Computed values

a-SiCN:H (21 at.% H, Si46N32C26H28), reaction Si-N + H2 → Si-H + H-N of one molecule with one Si-N bond, for one representative 1.79 Å Si–N bond, attacked Si coordinated by 4 N, leaving N by 3 Si, at 115° and 124° to the breaking bond by r2SCAN+rVV10 (remark: the glass is a bond-switching model; this glass's gap and easiest reactions may be those of defects) → computed zone-centre energy gap of the cell prior to the molecule's arrival 3.06 eV, computed Eg (supercell, Γ, pre-reaction complex) 3.08 eV, computed HOMO–LUMO gap of the transition-state cell at Γ 3.06 eV, computed supercell band gap at Γ in the product state 3.02 eV
HfAl2O5 in non-crystalline form, reaction Hf-O + HBr → Hf-Br + H-O of one molecule with one Hf-O bond, one representative scissile bond (2.07 Å), attacked Hf centre bound to 7 O, leaving-group O bound to 1 Al and 2 Hf at 109° and 114° to the scissile bond by PBE0-D3(BJ) on r2SCAN+rVV10 geometries (remark: a learned potential made the glass; the molecule splits at another bond first; the attacked bond doesn't fully break) → computed supercell band gap at Γ in the product state 5.78 eV
SrTiO3 in non-crystalline form, reaction Sr-O + H2 → Sr-H + H-O of one molecule with one Sr-O bond, for one 2.55 Å bond chosen for a low-energy transition state, attacked Sr bonded to 8 O, leaving O bonded to 2 Ti and 2 Sr at 99°, 118° and 155° to that bond by PBE0-D3(BJ) on r2SCAN+rVV10 geometries (remark: a learned potential made the glass; reducing the cations instead may be far more favourable; the attacked bond doesn't fully break) → computed HOMO–LUMO gap of the transition-state cell at Γ 5.52 eV, computed supercell band gap at Γ in the product state 4.85 eV
CaMgSi2O6 in non-crystalline form, reaction Ca-O + HF → Ca-F + H-O of one molecule with one Ca-O bond, attack at Ca in 6-fold O coordination, breaking a typical 2.26 Å bond to O, which has 1 Si and 3 Ca nearest neighbors and bond angles of 90°, 117° and 127° with that bond by PBE0-D3(BJ) on r2SCAN+rVV10 geometries (remark: a learned potential made the glass) → computed zone-centre energy gap of the cell prior to the molecule's arrival 6.59 eV
InGaZnO4 in non-crystalline form, reaction Ga-O + HBr → Ga-Br + H-O of one molecule with one Ga-O bond, for one 2 Å Ga–O bond chosen for a low-energy transition state, attacked Ga bonded to 5 O, leaving O bonded to 2 Ga and 2 In at 93°, 100° and 121° to that bond by r2SCAN+rVV10 (remark: a learned potential made the glass) → computed zone-centre energy gap of the cell prior to the molecule's arrival 1.43 eV
hydrogenated amorphous silicon carbide (SiC:H) with 42% H (modelled as Si40C44H60), reaction Si-C + HCl → Si-Cl + H-C of one molecule with one Si-C bond, at one 1.9 Å bond picked for a low transition state, with the attacked Si bonded to 4 C, and the leaving C to 4 Si at angles of 84°, 104° and 136° to the bond by PBE0-D3(BJ) on r2SCAN+rVV10 geometries (remark: the glass is a bond-switching model) → computed zone-centre energy gap of the cell prior to the molecule's arrival 4.57 eV, computed Eg (supercell, Γ, pre-reaction complex) 4.58 eV, computed supercell band gap at Γ in the product state 4.59 eV
Hf2Si2O5N2 in non-crystalline form, reaction Si-N + HCl → Si-Cl + H-N of one molecule with one Si-N bond, one site chosen for a low TS energy: bond length 1.75 Å, Si under attack bound to 2 O and 2 N, departing N bound to 3 Si at 110° and 120° from the bond by PBE0-D3(BJ) on r2SCAN+rVV10 geometries (remark: a learned potential made the glass; the attacked bond doesn't fully break; a higher saddle may lie on the way) → computed HOMO–LUMO gap of the transition-state cell at Γ 4.95 eV
amorphous WO3, reaction W-O + H2S → W-SH + H-O of one molecule with one W-O bond, at one 1.7 Å bond picked for a low product, with the attacked W bonded to 4 O, and the leaving O to 1 W by PBE0-D3(BJ) on r2SCAN+rVV10 geometries (remark: a learned potential made the glass; its cells are open ones, with large voids) → computed zone-centre energy gap of the cell prior to the molecule's arrival 4.51 eV, computed Eg (supercell, Γ, pre-reaction complex) 4.49 eV